At the HSE06-D3(BJ)//r2SCAN+rVV10 level, the etch step (*Si)SnF3 → *SiF + SnF2(g) (SnF2 leaving; once the site has reacted with 2 F2; Sn in place of the reacting Si atom) on Si(100)-(2×1), with one F on each dimer atom (1.18 nm² cell) (remark: r2SCAN+rVV10 missed its lab check on barriers; may include the relief of strain in an etched pit) shows a reverse barrier (from an intermediate) of 1.76 eV.

At the transition-state theory on HSE06-D3(BJ)//r2SCAN+rVV10 with a ωB97M-V cluster correction level, the etch step (*O)3SiCl + H2O(g) → (*O)2SiCl(OH) + *OH (H2O breaking the Si-O back bond) on α-cristobalite SiO2(101) with 4.9 single silanols per nm² (1.63 nm² cell) (remark: r2SCAN+rVV10 missed its lab check on barriers; a higher saddle may lie on the way) shows a log10 of the rate constant of crossing the barrier in s⁻¹ (from the adsorbed state, 25 °C) of -18.3, a log10 of the rate constant of crossing the barrier in s⁻¹ (from the adsorbed state, 250 °C) of -5.1 and a log10 of the rate constant of crossing the barrier in s⁻¹ (from the adsorbed state, 600 °C) of 1.9.

At the DD-RSH-CAM level, interstitial Au in corundum-type Ga2O3 (remark: a lower state may be missing; the guest may have taken a host atom's site; this method missed its lab check on levels) shows an emission width at 300 K (electron capture at charge +3) of 0.79 eV.

At the binary-encounter-Bethe (BEB) theory on G0W0 levels//ωB97X-D3(BJ) level, gaseous AsCl2Br (name: bromodichloroarsine) (remark: not checked against measurements) shows a total electron-impact ionization cross section at 100 eV of 13.8 Å², a total electron-impact ionization cross section at 200 eV of 10.4 Å², a total electron-impact ionization cross section at 500 eV of 5.83 Å² and a total electron-impact ionization cross section at 1000 eV of 3.47 Å².

According to RPBE//r2SCAN+rVV10, the etch step NF3(g) → 3 F (each on 1 Al) + N (on 1 Al and 1 N), with the surface's Al-N formed, and Al-N, Al-N and Al-N parted (NF3 breaking its N-F bond) on bare (10-10)-oriented AlN substrate (simulation cell of 0.93 nm²) (remark: not checked against measurements; crowded by its periodic images) has an adsorption energy before reaction (negative if bound) of 0.09 eV and a reaction energy (from the separated reactants to the product) of -9.90 eV.

At the RPBE on rescaled rev-vdW-DF2 geometries level, subsurface F_i in Ru(10-10) (1.4 F atoms/nm², lowest-energy site within 2.15 Å below the surface) (remark: the same calculation in rev-vdW-DF2 missed its lab check on pure metals; a host atom moved far off its site) shows an absorption energy (F taken from gaseous HF minus ½ H2, negative if exothermic) of 4.70 eV and an energy relative to F on the surface of 5.10 eV.

According to HSE06 on r2SCAN geometries, an O atom (bonded to 4 In; 3.69 Å from the defect) at interstitial H (charge -1; as a hydroxyl; nearest metals Zn at 2.6 Å, In at 2.7 Å, In at 3.0 Å, In at 3.1 Å and In at 3.1 Å) in non-crystalline In–Ga–Zn oxide with [In]:[Ga]:[Zn] = 2:1:1 (remark: such values missed their lab check; a learned potential made the glass; metals trap two of the electrons, and in HSE06 such forms are almost never as stable as charge +1; includes a lasting rearrangement of the glass) has a quadrupole coupling C_Q of ¹⁷O of -2.51 MHz.

At the PBEsol on HSE06 geometries level, a defect pair of interstitial H and Si at the Al position in theta-Al2O3 (charge +1, spin 1/2, on the Al site with 4 O at a mean 1.77 Å, about C1 symmetry, nucleus: O with 1 H at 1.41 Å and 3 Al at 1.80 to 1.94 Å, 1.41 Å from the atom with the most spin) (remark: this charge is never the stable one; the sign means little, as η is near 1) shows a quadrupole coupling eQVzz/h of ¹⁷O of 0.95 MHz.

According to DD-PBE0 on HSE06 geometries, a defect pair of W at the In position and N at the O position in monoclinic InGaZnO4 (No. 10) (Ga and Zn ordered in rows, charge +1, spin 1/2, on the In site with 6 O at a mean 2.19 Å and the O site with 1 Ga and 3 In at a mean 2.15 Å, about Cs symmetry, nucleus: Zn with 4 O at 1.96 to 2.02 Å, 3.64 Å from the atom with the most spin, mean of 2 alike) (remark: sensitive to the k-mesh) has a quadrupole coupling eQVzz/h of ⁶⁷Zn of 5.76 MHz and a net spin on the atom (in its Voronoi cell) of 0.001 electrons.

According to PBE0-D3(BJ)//ωB97X-D3(BJ), the pre-reaction complex of the gas-phase ligand exchange WHF5 + BH3 → WH2F4 + BH2F (S = 0) (remark: not checked against measurements) has an enthalpy at 298 K relative to the separated reactants of -124.0 kJ/mol.

According to ωB97M-V/SMD//B3LYP-D4 with no outer waters, aqueous [TaOF2(OH)2(H2O)]⁻ (distorted octahedral, singlet) has an intrinsic atomic orbital charge on Ta of 1.96 e, a mean intrinsic atomic orbital charge per F ligand of -0.62 e, a mean intrinsic atomic orbital charge per hydroxide ligand of -0.50 e, an intrinsic atomic orbital charge on the water ligand of 0.12 e, an intrinsic atomic orbital charge on the oxo ligand of -0.84 e and an intrinsic atomic orbital charge on the most positive H of 0.431 e.

At the transition-state theory on r2SCAN+rVV10 level, the reaction N-SiH(NMe2)2* + N → N-SiH(NMe2)(NMeCH2)* + NH (hydrogen abstraction by a radical; following N-H* + SiH(NMe2)3 → N-SiH(NMe2)2* + HNMe2; the grafted Si is bonded to one NH of the surface) on β-Si3N4(0001) with 6.0 NH2 and 6.0 NH per nm² (1.50 nm² cell) (remark: not checked against measurements; the products lie above the transition state) shows a log10 of the rate of crossing the barrier in s⁻¹ (from the gas at 1 Torr, per free site, 100 °C) of 2.6, a log10 of the rate of crossing the barrier in s⁻¹ (from the gas at 1 Torr, per free site, 200 °C) of 3.1, a log10 of the rate of crossing the barrier in s⁻¹ (from the gas at 1 Torr, per free site, 300 °C) of 3.4, a log10 of the rate of crossing the barrier in s⁻¹ (from the gas at 1 Torr, per free site, 400 °C) of 3.6, a log10 of the rate constant of crossing the barrier in s⁻¹ (from the adsorbed state, 100 °C) of 8.6 and a log10 of the rate constant of crossing the barrier in s⁻¹ (from the adsorbed state, 200 °C) of 9.5.

According to hybrid DFT (HSE06), a defect pair of Sr at the Hf position and C at the O position in HfZrO4 (No. 7) (polar orthorhombic phase, Hf and Zr in alternate (001) planes, charge +1, spin 1/2, on the O site with 2 Hf and 2 Zr at a mean 2.19 Å, about C1 symmetry, nucleus: Zr with 6 O at 2.03 to 2.31 Å and 1 C at 2.28 Å, 2.28 Å from the atom with the most spin) (remark: this charge is never the stable one; the isotropic part is numerically unsure by about 3 MHz; the isotropic part lacks core polarization) has a principal ⁹¹Zr hyperfine value (smallest in size) of -7.40 MHz, a principal ⁹¹Zr hyperfine value (middle in size) of -12.4 MHz and a principal ⁹¹Zr hyperfine value (largest in size) of -46.7 MHz.

At the DFT (r2SCAN) level, interstitial H in amorphous In-Sn-Zn oxide (In:Sn:Zn = 1:1:1) (remark: a learned potential made the glass; not checked against measurements; leaves out levels buried in the valence band; some of its traps are shallow in r2SCAN, and may ionise in a larger cell) shows a standard deviation over sites of the filled Kohn-Sham defect level (charge -1, as a hydroxyl beside two trapped electrons) of 0.31 eV.

At the HSE06 on r2SCAN+rVV10 geometries level, Mg-Mo codoped zincblende AlN with 6.25% and 2.08% of the cations replaced, respectively (zero pressure, one Al44Mg3MoN48 SQS) (remark: not checked against measurements) shows a highest filled level relative to the wurtzite phase's (aligned at the anions) of 0.01 eV and a lowest empty level relative to the wurtzite phase's (aligned at the anions) of 0.26 eV.

At the r2SCAN+rVV10 level, an MFM capacitor at V = 0 (film: Pca21 Hf0.5Zr0.5O2 (001), both electrodes: W (110)) (abrupt single-domain model, ordered alloy of 8 cation layers, bcc W coherently strained to the film, cubic fluorite as the polarization reference, full Al substitution of the terminal cations and 1/2 O vacancies per terminal cation at the top interface, polarized downward) (remark: not checked against measurements) shows a shift of the top interface's electron barrier from the stoichiometric interface's of 0.89 eV.

According to r2SCAN-D4/SMD//B3LYP-D4, the water-induced splitting of the Si–N linkage of Si(OH)3-NHSiH3 (a molecular model of silicon nitride) in aqueous media (1 additional explicit water molecule(s), neat water, associative pathway) (remark: this method missed its lab check) has a Gibbs energy of the reactant complex relative to the separated reactants (25 °C) of 8.3 kJ/mol, a Gibbs energy of the first transition state relative to the separated reactants (Si-O forms and 2 H transfers, 25 °C) of 80.8 kJ/mol, a Gibbs energy of the intermediate relative to the separated reactants (adduct, 25 °C) of 21.5 kJ/mol and a Gibbs energy of the product complex relative to the separated reactants (25 °C) of -23.8 kJ/mol.

At the DFT (r2SCAN) level, a Zn atom (bonded to 4 O and 1 H; to 5 O without the defect; 1.84 Å from the defect) at interstitial H (charge -1; as H on metal; nearest metals Ga at 1.7 Å, Zn at 1.8 Å, Ga at 2.8 Å, Ga at 3.0 Å and Ga at 3.1 Å) in non-crystalline In–Ga–Zn oxide with [In]:[Ga]:[Zn] = 1:4:1 (remark: not checked against measurements; a learned potential made the glass; usually not the lowest form at this charge; without the cell's charged background, about 0.2 eV higher per unit of positive charge; with the core hole its sign may differ) shows an initial-state Zn 1s binding-energy shift (relative to its element's mean in the defect-free film) of 0.11 eV and an initial-state Zn 1s binding-energy shift (relative to the same atom without the defect) of -0.19 eV.

At the r2SCAN+rVV10 level, the etch step (*Ge)2(*GeF)GeF + Br(g) → (*Ge)2GeBrF + *GeF• (Br• breaking the Ge-Ge dimer bond) on Ge(100)-(2×1), with one F on each dimer atom (1.28 nm² cell) (remark: without the halogen atom's spin-orbit coupling) shows a zero-point correction to the reaction energy (from the separated reactants to the product) of 0.01 eV.

According to r2SCAN ΔSCF on HSE06 geometries, an O atom (bonded to 2 Al at 1.75 to 1.76 Å and 1 Hf at 2.11 Å; 2.4 Å from the defect's centre; 0.9 Å into the amorphous Al2O3 from the interface) at interstitial H (charge -1; 0.1 Å into the amorphous HfO2 from the interface) in a stack of a-HfO2/a-Al2O3 stack (remark: atoms' shifts narrowly missed their lab check; one small model of the interface; includes a wider rearrangement of the stack) has a core-level O 1s binding-energy shift (relative to the same atom without the defect) of -0.54 eV.

According to DFT (r2SCAN), a Zn atom (neighbours O at 1.90, 1.96, 1.98 and 2.06 Å; nearest metal Zn at 3.00 Å; 2.45 Å from the defect) at an O vacancy with two H 3.8 and 4.0 Å away (charge +1; as unbonded H and H on metal; the missing O was bonded to 3 Ga; the metals nearest to the vacant site are Ga at 1.7 Å, Ga at 2.1 Å, Ga at 2.5 Å, Ga at 3.0 Å and Ga at 3.4 Å) in amorphous Ga-Zn oxide (Ga:Zn = 5:1) (remark: a learned potential made the glass; the isotropic part lacks core polarization; this form is never the stable one in HSE06) has an isotropic ⁶⁷Zn hyperfine coupling of -16.1 MHz, a principal ⁶⁷Zn hyperfine value (smallest in size) of -14.9 MHz, a principal ⁶⁷Zn hyperfine value (middle in size) of -16.3 MHz and a principal ⁶⁷Zn hyperfine value (largest in size) of -17.1 MHz.

At the optB88-vdW on rev-vdW-DF2 geometries level, an ordered monolayer of the amine C10H6F17N (R-NH2 → RNH2*, R = 1H,1H,2H,2H-perfluorodecyl) on clean Pd(111) (grafting density 3.05 molecules/nm², 1 per simulation cell) (remark: not checked against measurements; r2SCAN+rVV10's magnetism here may be an artefact) shows a reaction energy per molecule (from the uncoated surface and the gas, negative if favourable) of -2.14 eV.

At the rev-vdW-DF2 level, the reaction N2H4* → 2 NH2* on Ir(211) precovered with 1.6 (MeCp) per nm² (1.82 nm² cell) (remark: this method missed its lab check on clean surfaces' barriers; the clean surface's cell may differ in width) shows an energy of the transition state less that on the clean surface, both relative to the gas of 0.43 eV.

According to HSEsol, a defect pair of Na at the Mg position and Li at the Mg position in B1 MgO (lowest formation energy configuration for each q) (remark: not checked against measurements) has a relaxation volume (charge -1, Fermi level at the valence band top) of 5.7 Å³ and a relaxation volume (charge -1, Fermi level at the conduction band bottom) of -4.4 Å³.

At the HSE06 ΔSCF on r2SCAN geometries level, a Ga atom (neighbours O at 1.82, 1.82, 1.90 and 1.95 Å; nearest metal Ga at 2.79 Å; 1.64 Å from the defect) at an O vacancy (charge +2; the missing O was bonded to 2 In, 1 Ga and 1 Zn; nearest metals Ga at 1.6 Å, Zn at 1.9 Å, In at 2.5 Å, In at 2.7 Å and In at 3.3 Å) in non-crystalline In–Ga–Zn oxide with [In]:[Ga]:[Zn] = 2:1:2 (remark: not checked against measurements; a learned potential made the glass; includes a lasting rearrangement of the glass; without the cell's charged background, about 0.2 eV higher per unit of positive charge) shows a core-level Ga 2p binding-energy shift (relative to its element's mean in the defect-free film) of 0.58 eV.

At the rev-vdW-DF2 level, an ordered monolayer of the thiol C7H8S (R-SH → RS* + ½ H2, R = benzyl) on bare Rh(111) (4.6 molecules per nm², 2 per cell) (remark: not checked against measurements) shows a reaction energy per molecule (from the uncoated surface and the gas, negative if favourable) of -2.20 eV, a reaction energy per area (from the uncoated surface and the gas, negative if favourable) of -10.1 eV/nm² and a work function of the uncoated surface of 5.46 eV.

At the PBEsol ΔSCF on HSE06 geometries level, a Si atom (bonded to 3 O at 1.61 to 1.64 Å and 1 Si at 2.44 Å; 1.4 Å from the defect's centre; 4.3 Å into the amorphous SiO2 from the interface) at an O vacancy (charge 0; 4.8 Å into the amorphous SiO2 from the interface) in a stack of a-Al2O3/a-SiO2 stack (remark: atoms' shifts narrowly missed their lab check; one small model of the interface; the frozen core made Si's shifts 12% too large in test molecules) shows a core-level Si 2p binding-energy shift (relative to the mean line inside the amorphous SiO2 without the defect) of -0.66 eV, an initial-state part of the Si 2p shift (relative to the mean line inside the amorphous SiO2 without the defect) of -0.14 eV and a final-state (screening) part of the Si 2p shift (relative to the mean line inside the amorphous SiO2 without the defect) of -0.52 eV.

According to transition-state theory on RPBE//r2SCAN+rVV10, the reaction SiH2Cl* → SiH2* + Cl* (decomposition of an adsorbed fragment; the group's Cl moves to a surface Si atom that is three or more bonds from its site, and its Si atom bonds to a surface Si atom that is two bonds from its site) at the two atoms of one dimer (Si-SiH2Cl and Si-Cl) on otherwise clean Si0.5Ge0.5(001)-2×1 with its in-plane lattice constant fixed to that of Si (strain −2.0%) (A = 2.36 nm² per surface cell) (remark: r2SCAN+rVV10 missed its lab check on barriers; a state with two lone dangling bonds may have a lower, spin-polarized form; one random arrangement of the alloy; the reference surface relaxed to a lower form) has a log10 of the rate constant of crossing the barrier in s⁻¹ (400 °C) of 6.4, a log10 of the rate constant of crossing the barrier in s⁻¹ (600 °C) of 7.7, a log10 of the rate constant of crossing the barrier in s⁻¹ (800 °C) of 8.5 and a log10 of the rate constant of crossing the barrier in s⁻¹ (1000 °C) of 9.0.

According to RPBE at r2SCAN's lattice, a defect pair of Te at the As position and Si at the As position in zinc-blende GaAs (Cs geometry, charge q = 0) has a mean distance from Si to 4 Ga neighbours (for the defect's Si, 64-site cell, one k-point) of 2.360 Å.

According to DFT (r2SCAN), an O atom (bonded to 1 In, 1 Ga and 1 Zn; 2.20 Å from the defect) at interstitial H (charge +1; as a hydroxyl; nearest metals Ga at 2.5 Å, Ga at 2.5 Å, Zn at 2.9 Å, In at 3.0 Å and In at 4.0 Å) in non-crystalline In–Ga–Zn oxide with [In]:[Ga]:[Zn] = 1:2:1 (remark: not checked against measurements; a learned potential made the glass; includes a lasting rearrangement of the glass; without the cell's charged background, about 0.2 eV higher per unit of positive charge; with the core hole its sign may differ) has an initial-state O 1s binding-energy shift (relative to its element's mean in the defect-free film) of 0.23 eV and an initial-state O 1s binding-energy shift (relative to the same atom without the defect) of 0.29 eV.

According to RPBE on rescaled r2SCAN geometries, an unsupported 1.06-nm-thick nanosheet with (100) faces, made of cubic TiN (No. 225) (5 atomic layers thick, top surface covered by an ordered oxygen overlayer at 5.6 atoms nm⁻², T = 300 K, current ∥ [001]) (remark: not checked against measurements; partly reconstructed from the ideal cut) has a ballistic conductance per width (Fermi level shifted by -0.2 eV) of 10.9 G₀/nm, a ballistic conductance per width (Fermi level shifted by -0.1 eV) of 11.1 G₀/nm, a ballistic conductance per width (Fermi level shifted by +0.1 eV) of 12.5 G₀/nm and a ballistic conductance per width (Fermi level shifted by +0.2 eV) of 13.7 G₀/nm.

According to DFT (r2SCAN), Ge substituting for Rh at the Σ3 (112)[1-10] symmetric tilt grain boundary in CsCl-type RhAl (one solute atom per 0.87 nm²) (remark: not checked against measurements) has a Rice-Wang change in the work of separation per solute atom (negative if embrittling) (solute at its most stable site on either fracture surface) of -2.70 eV, a change in the work of separation per area (solute at its most stable site on either fracture surface) of -0.50 J/m² and a free-surface segregation energy from a substitutional site in bulk RhAl (negative if bound) (solute at its most stable site on either fracture surface) of -4.01 eV.